Computed values

We ran r²SCAN with HSE06 band edges on La at the Ba position (La_Ba) in monoclinic Ba₂ZnO₃ (C2/c, no. 15) (8f site at (0.24, 0.1, 0.93), most favorable growth conditions for the defect) and found that its energy of formation for net charge +1 with the electron chemical potential at the VBM is -2.18 eV. When tetragonal Y₂Pd₄GeSi₃ (P4̄m2, no. 115) is calculated with DFT (r2SCAN), the C12 is 82.4 GPa and the C44 is 47.7 GPa. When half-Heusler FeTiTe is calculated with HSE06+SOC, the σ/τ at zero doping and T = 900 K is 0.00014 ×10¹⁸ per Ω m s. We ran r²SCAN+rVV10 on orthorhombic Rb₂KPdO₂ (Pnnm, no. 58) and found that its average Bader charge of Rb is 0.77 e, its average Bader charge of K is 0.82 e, its average Bader charge of Pd is 0.05 e and its average Bader charge of O is -1.20 e.